## hydroxylated α-cristobalite SiO2(101) (single silanols, 4.9 OH/nm²), C atom (in C6H18Cl2GeSbSi2; bonded to 3 H and Si; one of 6 alike) of the adsorbed product of the step O-GeCl3* + Sb(SiMe3)3 → O-GeCl2(Sb(SiMe3)2)* + SiMe3Cl (earlier: GeCl4 binds at O-H and loses Cl as HCl), 0.61 nm⁻² coverage
r2SCAN ΔSCF on r2SCAN+rVV10 geometries results
remark: not checked against measurements; the product may have lower forms
initial-state part of the C 1s shift (relative to C bonded to 3 H and Si in gaseous Sb(SiMe3)3): 0.61 eV

## bare m-HfO2(001) surface, surface Hf atom (bonded to 5 O, and to N of the adsorbate; 0.8 Å below the adsorbate-free surface's top heavy atom) beside reacted SiH(NMe2)3 (split into C4H13N2Si (on Hf and O) and C2H6N (on Hf)), 0.95 nm⁻² coverage
HSE06 ΔSCF on r2SCAN+rVV10 geometries results
remark: its lab check passed, but had no case like this; the surface is metastable, as it has a lower form; its calibration, in a metal, may not carry over; other products may be lower; less sure for a transition metal in a compound
core-level Hf 4f7/2 binding energy (from the vacuum level of the adsorbate-free surface, calibrated to one measured line): 21.93 eV

## InGaZnO4 quenched into the amorphous state at 270 K ps⁻¹, O atom (neighbours Ga at 1.86 Å (which has 4 O), Zn at 2.05 Å (5 O), Ga at 2.06 Å (3 O), In at 2.36 Å (5 O); 2.63 Å from the defect) at an O vacancy (charge 0; the missing O was bonded to 2 In, 1 Ga and 1 Zn; nearest metals Ga at 1.5 Å, Zn at 2.2 Å, In at 2.3 Å, In at 2.8 Å and Ga at 3.3 Å)
r2SCAN with a full core hole results
remark: such values missed their lab check; a learned potential made the glass
shift of the onset of the O K-edge absorption (relative to the same atom without the defect): -0.05 eV
shift of the centroid of the O K-edge absorption (relative to the same atom without the defect): -0.29 eV

## zincblende ZnSe [No. 216], zinc-site tin, spin state with total moment 1 μB for defect charge +1 and 0 μB for defect charge 0
HISS results
remark: such values missed their lab check
emission width at 0 K (electron capture at charge +1): 0.24 eV
emission width at 0 K (hole capture at charge 0): 0.22 eV